[r2SCAN+rVV10] free-standing β-Ga2O3 (-201) slab (C2/m phase) with 6 cation layers, 12.2 × 3.0 × 5.8 Å cell setting, 2×1 lateral supercell, uptake of 1 NH3 per 45 Å² of each surface (remark: not checked against measurements; sensitive to the arrangement of H): average bond length d_avg in cation layer 1 counted from the side where the vacuum level is higher = 1.936 Å, average bond length d_avg in cation layer 2 counted from the side where the vacuum level is higher = 1.912 Å, average bond length d_avg in cation layer 3 counted from the side where the vacuum level is higher = 1.928 Å, average bond length d_avg in cation layer 4 counted from the side where the vacuum level is higher = 1.928 Å, average bond length d_avg in cation layer 5 counted from the side where the vacuum level is higher = 1.913 Å, average bond length d_avg in cation layer 6 counted from the side where the vacuum level is higher = 1.936 Å
[r2SCAN+rVV10] a free-standing (110) film of 8 cation layers cut from polar orthorhombic (Pca21) ZrO2, polar axis c, in-plane lattice relaxed, with areas as cut, bare (remark: not checked against measurements): average nearest-neighbour bond length in cation plane 1 counted inwards from the surface (mean of upper and lower faces) = 2.076 Å, average nearest-neighbour bond length in cation plane 2 counted inwards from the surface (mean of upper and lower faces) = 2.145 Å, average nearest-neighbour bond length in cation plane 3 counted inwards from the surface (mean of upper and lower faces) = 2.146 Å, average nearest-neighbour bond length in cation plane 4 counted inwards from the surface (mean of upper and lower faces) = 2.150 Å
[r2SCAN+rVV10] substrate-free Hf0.5Zr0.5O2 film with a thickness of 6 cation layers, cut parallel to the (100) plane of the polar Pca21 crystal, P_s along c, interleaved Hf and Zr atomic layers, double-sided H2O adsorption, 1 per side per 26 Å² cell (remark: not checked against measurements): average bond length in cation layer 1 from the positive polar surface = 2.112 Å, average bond length in cation layer 2 from the positive polar surface = 2.133 Å, average bond length in cation layer 3 from the positive polar surface = 2.137 Å, average bond length in cation layer 4 from the positive polar surface = 2.137 Å, average bond length in cation layer 5 from the positive polar surface = 2.132 Å, average bond length in cation layer 6 from the positive polar surface = 2.108 Å
[r2SCAN+rVV10] substrate-free HfO2 film with a thickness of 12 cation layers, cut parallel to the (101) plane of the polar Pca21 crystal, polarization along c, 1 OH⁻ adsorbed on the positive surface and 1 H⁺ on the negative surface per 36 Å² cell (remark: not checked against measurements): average bond length in cation layer 1 from the positive polar surface = 2.071 Å, average bond length in cation layer 2 from the positive polar surface = 2.159 Å, average bond length in cation layer 3 from the positive polar surface = 2.141 Å, average bond length in cation layer 4 from the positive polar surface = 2.133 Å, average bond length in cation layer 5 from the positive polar surface = 2.132 Å, average bond length in cation layer 6 from the positive polar surface = 2.131 Å